Calculated properties

ZrBi3Rb3S8 (R-3m) was studied in r2SCAN+rVV10, where its S 3p orbital occupancy per atom equals 4.8 and its occupied S 3p band center relative to the valence band maximum equals -1.93 eV.

Al2ZnY4Li (R-3m) was studied in DFT (r2SCAN), where its Y 4d orbital occupancy per atom equals 2.2, its barycentre of the filled part of the Y 4d band referenced to the Fermi energy equals -1.51 eV, its Zn 3d orbital occupancy per atom equals 9.9, its barycentre of the filled part of the Zn 3d band referenced to the Fermi energy equals -7.26 eV, its Al 3p orbital occupancy per atom equals 2.7 and its barycentre of the filled part of the Al 3p band referenced to the Fermi energy equals -1.54 eV.

La2RhAu (Amm2) was studied in DFT (r2SCAN), where its Au 5d orbital occupancy per atom equals 9.5 and its barycentre of the filled part of the Au 5d band referenced to the Fermi energy equals -5.23 eV.

RbInSiO4 (P31c) was studied in DFT (r2SCAN), where its Si 3p orbital occupancy per atom equals 0.9, its occupied Si 3p band center relative to the valence band maximum equals -3.29 eV, its O 2p orbital occupancy per atom equals 5.1 and its occupied O 2p band center relative to the valence band maximum equals -1.85 eV.